{"formula": "monoclinic RbBiCr4O14", "sg": "P21/c, no. 14", "case": "Bi-site Pb", "xc": "r2SCAN with HSE06 band edges", "emission linewidth at room temperature for electron capture by the 0 charge state [eV]": 0.60}